DFT results

Task: estimate the HSE06 result for tetragonal Na₄US₅ (I4/m).
Answer: computed band gap 2.07 eV

Task: estimate the r2SCAN+rVV10 result for triclinic Se₂O₃F₂ (P-1).
Answer: computed band gap 4.13 eV

Task: estimate the HSE06 result for triclinic C₁₃H₉BCl₃N (P-1).
Answer: computed band gap 2.53 eV

Q: What does HSE06 give for orthorhombic LuSeI (Pmmn)?
A: The computed band gap is 2.97 eV.

Q: What does r²SCAN give for trigonal RhIr₂ (P-3m1)?
A: The computed band gap is 0.00 eV.

Q: What does HSE06 give for orthorhombic BeBrCl (Ima2)?
A: The computed band gap is 7.04 eV.

Task: estimate the HSE06 result for triclinic C₁₆H₁₈N₄O₂ (P-1).
Answer: computed band gap 4.65 eV

Task: estimate the r²SCAN result for orthorhombic YMg₂GaGe₂ (Pmc2₁).
Answer: computed band gap 0.00 eV

Q: What does r²SCAN give for orthorhombic NaVOF₄·H₂O (Pna2₁)?
A: The computed band gap is 3.53 eV.

Q: What does HSE06 give for trigonal LaNiI (P-3m1)?
A: The computed band gap is 0.32 eV.

Q: What does HSE06 give for Rb2KPuCl6 (P21/c)?
A: The computed band gap is 3.74 eV.

Task: estimate the r²SCAN result for orthorhombic Ba₂BiVO₆ (Cmc2₁).
Answer: computed band gap 3.28 eV